According to r2SCAN+U, BaSr<sub>2</sub>VF<sub>8</sub> (P2/m) has an abs(C<sub>Q</sub>) for Sr of 29.6 MHz, a position of the highest-frequency peak in the strontium NQR spectrum of 4.89 MHz, an EFG V<sub>zz</sub> (V) of -2.55 ×10²¹ V/m², a vanadium electric field gradient (EFG) asymmetry parameter of 0.05, an abs(C<sub>Q</sub>) for V of 3.21 MHz and a position of the highest-frequency peak in the vanadium NQR spectrum of 0.687 MHz.
According to r2SCAN meta-GGA, VMn<sub>2</sub>Pd<sub>5</sub> (Pbam) has an abs(C<sub>Q</sub>) for Mn of 5.84 MHz and a position of the highest-frequency peak in the manganese NQR spectrum of 1.70 MHz.
At the r2SCAN meta-GGA level, ZrNbAu<sub>2</sub>Ge<sub>4</sub> (P4mm) shows an abs(C<sub>Q</sub>) for Nb of 21.5 MHz and a position of the highest-frequency peak in the niobium NQR spectrum of 3.58 MHz.
According to r2SCAN meta-GGA, VCuZn (I4mm) has an abs(C<sub>Q</sub>) for Cu of 1.09 MHz, a position of the highest-frequency peak in the copper NQR spectrum of 0.551 MHz, an EFG V<sub>zz</sub> (Zn) of -1.67 ×10²¹ V/m², a zinc electric field gradient (EFG) asymmetry parameter of 0.02, an abs(C<sub>Q</sub>) for Zn of 4.94 MHz and a position of the highest-frequency peak in the zinc NQR spectrum of 1.48 MHz.